First-principles data

compound & system & method & remark & Mo 3d5/2 core-level binding energy (CLBE, Fermi-level reference, aligned to one measured peak) [eV] & Mo 3d5/2 binding energy shift relative to the substrate peak [eV] & Mo 3d5/2 XPS shift due to initial-state effects, measured from the substrate's own peak [eV] & Mo 3d5/2 final-state shift vs. the substrate line [eV] \\
\hline
0.5 ML O(3-fold hollow)/Mo(110)-(2×1) & surface Mo atom (bonded to O and 10 Mo, and to C of the adsorbate; 1.0 Å below the adsorbate-free surface's top heavy atom) beside intact adsorbed MgCp2, θ = 0.89 nm⁻² & r2SCAN ΔSCF on r2SCAN+rVV10 geometries & its lab check passed, but had no case like this; partly dissociated, with a bond stretched by over 18% & 228.14 & 0.25 & 0.39 & -0.14 \\